{"compound": "K2FeP2O7", "space_group": "P-421m", "system": "(100) surface, ending in O over K, from the bulk band edges", "method": "HSE06", "electron affinity [eV]": 1.6}